Calculated properties

Compound	Space group	Case	Method	Remark	B_0 [GPa]
orthorhombic ordered In0.4Ga0.6P	Imm2	-	GGA-PBEsol	-	76
cubic Sc3In	-	-	GGA-PBEsol	-	66
rhombohedral MgPb2Sn2Se5	R3m	-	PET-OMAD-S (machine-learned potential)	-	52
monoclinic Sr2Pd2TeSeO12	C2	-	GGA-PBEsol	-	105
Ti5AgIn4	P4/mmm	-	PET-OMat-S (machine-learned potential)	-	94
hexagonal SrAl6Zn4	P-6m2	-	MACE-MPA-0 (machine-learned potential)	-	61
rhombohedral Mg4Pd3Zn	R-3m	-	r²SCAN	-	91
cubic NbMn2Ga	Fm-3m	-	r²SCAN	-	113
hexagonal Au5Pt	P-62m	-	r²SCAN	-	168
tetragonal W2RuNi	P4/mmm	-	r²SCAN	-	305
tetragonal Hg4MnSe4Te	I-4	-	PET-OMat-S (machine-learned potential)	-	41
monoclinic NdSiO	C2/m	-	SevenNet-0 (machine-learned potential)	not the ground state	74
Pt3Pd7	Amm2	-	EAM (force field)	-	223
orthorhombic VCrB4	Pmma	on the lattice of VWB4	MACE-MPA-0 (machine-learned potential)	-	194
KTlZn2P2	P-3m1	on the lattice of RbTlZn2P2	GGA-PBEsol	-	39
orthorhombic NbRu6Si5	Cmmm	-	PET-OMat-S (machine-learned potential)	-	239